Calculated properties

[MACE-MPA-0 (machine-learned potential)] ZnHfN2 in I-42d, S(N) defect, 1 in every 16 substituted: substitution energy E_sub = 0.39 eV
[DFT (PBEsol)] CoPtF6 in R-3, Cr(Co) defect, 1 in every 4 substituted: total magnetic moment per cell = 11 μB, highest spin moment of any atom = 2.593 μB
[vdW-DF3-opt2] SrCu3Ge2 in C2/m (remark: doubtful: it includes the strain energy of another functional's geometry): ΔEf = -0.28 eV/atom
[PET-OMat-S (machine-learned potential)] ordered In0.25Al0.75P in R3m, neutral In(P) defect (site 1 of 4), pure-element reservoirs, 32-atom supercell: formation energy = 2.81 eV
[DFT (r2SCAN)] CsRb3Cu2As2 in Pm: lattice parameter a = 6.320 Å, cell length b = 6.216 Å, c-axis lattice parameter = 6.928 Å
[DFT (r2SCAN)] Cr2ZrS4, (001) film, about 11 Å thick (on the ordered crystal's own axes): E_vac − EF = 4.56 eV
[mTASK] orthorhombic perovskite YbCrO3, S(O) defect (5-fold site), 1 in every 24 substituted (remark: 4f levels left out; 4f moments left out): total magnetic moment per cell = 24 μB, highest spin moment of any atom = 3.070 μB
[DFT (r2SCAN)] Sr2Pt4Zn3In in P-4m2: lattice parameter a = 4.301 Å, c-axis lattice parameter = 10.92 Å
[DFT (r2SCAN)] ordered Zr0.75Ti0.25O2 in Cm: volume = 14.2 Å³/atom
[DFT (PBEsol)] (001)-oriented Ba4PdAu surface in C2/c, 6.4 Å slab: γ_surf = 0.35 J/m²
[hybrid DFT (HSE06)] AuPS2, neutral Va(P) defect in a sheet, pure-element reservoirs, 32-atom supercell (remark: doubtful: it includes the strain energy of another functional's geometry): formation energy = 1.08 eV
[SevenNet-0 (machine-learned potential)] Y5Ni2Te in Fmmm, Br(Te) defect, 1 in every 4 substituted: substitution energy E_sub = 1.11 eV
[PET-OMat-S (machine-learned potential)] Co7Pd4Ni5 in Pmm2: G_Hill = 70.36 GPa, Hill Young's modulus EH = 185.1 GPa, ν (Hill average) = 0.316
[DFT (r2SCAN)] K3RbAuBr2Cl in Pm: conduction-band effective mass = 0.69 m₀
[r²SCANh] ScInSe2 in R-3m: theoretical largest Eg near the Fermi energy = 0.794 eV, theoretical occupied-unoccupied gap = 0.794 eV
[OFR2] TaFe2Al in P4/mmm, neutral Ta(Al) defect, pure-element reservoirs, 32-atom supercell (remark: doubtful: it includes the strain energy of another functional's geometry): formation energy = 1.01 eV
[DFT (r2SCAN)] FeCo4Pd6Cu in Pmm2: mean density of states in a window of roughly ±0.4 eV centred on EF = 0.730 states/eV per atom, spin polarization ratio near the Fermi energy = -63.12 %, highest spin moment of any atom = 3.362 μB
[DFT (r2SCAN)] MgRuNiAl in F-43m, neutral Mg(Ni) defect, 32-atom supercell: mean density of states in a window of roughly ±0.4 eV centred on EF = 0.362 states/eV per atom
[r²SCAN+D3(BJ)] VSnPtSe6 in Cm, free-standing 2D crystal, 2L: highest spin moment of any atom = 1.363 μB
[DFT-LDA] HfZr2S6 in P-31m: bulk modulus B = 47 GPa
[Stillinger-Weber (force field)] CdZn3Se2Te2 in Cm: G_Hill = 28.54 GPa, Hill Young's modulus EH = 74.50 GPa, ν (Hill average) = 0.305, speed of sound (longitudinal, polycrystalline) = 4.264 km/s, transverse elastic wave velocity in the polycrystal = 2.259 km/s, Debye temperature from elastic constants = 251.2 K
[BEEF-vdW] Rh4Cu2B3 in Amm2: mean density of states in a window of roughly ±0.4 eV centred on EF = 0.311 states/eV per atom
[DFT (PBEsol)] Sc6NiGa2 in P-62m, neutral Va(Sc) defect (13-fold site), pure-element reservoirs, 27-atom supercell: formation energy = 2.22 eV
[hybrid DFT (HSE06)] Sn3PO4F3 in P1, S(O) defect (1-fold site), 1 in every 12 substituted: substitution energy E_sub = 2.89 eV
[vdW-DF-C09] Zr8Al2C3N3 in P-3m1, neutral Va(Al) defect, pure-element reservoirs, 48-atom supercell (remark: doubtful: it includes the strain energy of another functional's geometry): formation energy = 3.20 eV
[PET-OMat-S (machine-learned potential)] Ga2Al3P3Sb2 in Imm2: lowest optical-branch frequency at the BZ center (negative for an imaginary mode) = 60.57 cm-1
[DFT (PBEsol)] (10-10)-oriented Sc6Zr2Ag surface in P-62m, 7.3 Å slab: E_vac − EF = 3.78 eV
[r²SCAN+SOC] (110)-oriented CaRhN surface in P4/mmm, 5.0 Å slab: E_vac − EF = 3.46 eV
[hybrid DFT (HSE06)] Ta2VFe in Fm-3m, (110) surface, 8.7 Å film: theoretical bandgap energy = 0.00 eV
[r²SCAN+D3(BJ)-ATM] YTaN2O in Pnma, (100) surface, 8.5 Å film: γ_surf = 1.97 J/m²
[DFT (r2SCAN)] (001)-oriented Pt2Cu5 surface in C2/c, 10.2 Å slab: E_vac − EF = 4.64 eV
[HISS] CoAl2Si2 in C2/m, (010) surface, 7.3 Å film: mean density of states in a window of roughly ±0.2 eV centred on EF = 0.192 states/eV per atom